SCAN+rVV10 run on tetragonal SrAg2Te2 (I4/mmm), point defect Ag_Sr^0, 25-atom cell, from the pure elements finished: ΔEf = 4.52 eV
HSE06 run on trigonal Ti5NbC2N4 (P3m1), point defect V_Ti^0 (site 5 of 5), 48-atom cell, from the pure elements (remark: doubtful: it includes the strain energy of another functional's geometry) finished: ΔEf = 5.97 eV
r2SCAN run on monoclinic In4SnO8 (C2/m), point defect V_O^0 (next to 4 In), 26-atom cell, from the pure elements finished: ΔEf = 3.93 eV
r²SCAN+rVV10 run on tetragonal HfZrN2O (I4mm), point defect V_N^0, 25-atom cell, from the pure elements finished: ΔEf = 4.49 eV
PET-MAD-S 1.6 (machine-learned potential) run on trigonal Ag4CuIn3 (P3m1), point defect V_In^0 (site 2 of 3), 32-atom cell, from the pure elements (remark: doubtful: the cells may differ in a second way, such as a distortion that only some of them made, so their differences needn't come from the stated change) finished: ΔEf = 0.55 eV
r²SCAN+D3(BJ) run on trigonal Ga4Al4Te3Se5 (P3m1), point defect V_Se^0 (site 3 of 5), 48-atom cell, from the pure elements finished: ΔEf = 4.16 eV
HSE06 run on Ba2PdZn3Ga4 (P-4m2), neutral Ga vacancy (site 2 of 3), 30-atom cell, from the pure elements (remark: doubtful: it includes the strain energy of another functional's geometry) finished: ΔEf = 0.93 eV
PBEsol run on Y8Ge3SbTe4 (R-3m), neutral N interstitial, 32-atom cell, from the pure elements finished: ΔEf = -0.33 eV
PET-OMat-S+D3(BJ) (machine-learned potential) run on rhombohedral TiSn3S7Se (R3m), point defect V_S^0 (site 1 of 3), 24-atom cell, from the pure elements finished: ΔEf = 1.49 eV
r2SCAN run on tetragonal Sr2AgCu3P4 (P-4m2), point defect Ag_i^0, 30-atom cell, from the pure elements finished: ΔEf = 2.07 eV
PET-OMat-S (machine-learned potential) run on Ta4Nb2C3 (P31m), neutral Ta interstitial, 27-atom cell, from the pure elements finished: ΔEf = 8.29 eV
HSE06 run on orthorhombic In4Ga4As3Sb5 (Pmm2), point defect V_Sb^0 (site 5 of 5), 32-atom cell, from the pure elements (remark: doubtful: it includes the strain energy of another functional's geometry) finished: ΔEf = 2.61 eV